First-principles data

LDA predicts that the (111) surface plane of Ti6Sn2O in Fm-3m, No. 225 (d_slab = 4.8 Å) (remark: doubtful: it includes the strain energy of another functional's geometry) has a γ_surf of 1.96 J m-2.
LDA gives Zr2Ti3Ni2 in C2/m (remark: doubtful: it includes the strain energy of another functional's geometry) a formation energy from the elements of -0.21 eV per atom.